Computed values

Within DFT-r2SCAN, (01-12) cleavage through a layer of substitutional Sc on Al sites in Al2O3 (space group R-3c) (corundum-type structure, 2.05 Sc per nm² or 1 per 2 primitive cells of the plane, neutral cell, cut between atomic planes 1.35 Å apart, with O outermost on both sides) is found to have an unrelaxed separation energy at an opening displacement of 0.25 Å of 0.566 J m-2, an unrelaxed separation energy at an opening displacement of 0.4 Å of 1.152 J m-2, an unrelaxed separation energy at an opening displacement of 0.45 Å of 1.354 J m-2, an unrelaxed separation energy at an opening displacement of 0.65 Å of 2.121 J m-2, an unrelaxed separation energy at an opening displacement of 0.9 Å of 2.910 J m-2 and an unrelaxed separation energy at an opening displacement of 1.4 Å of 3.890 J m-2.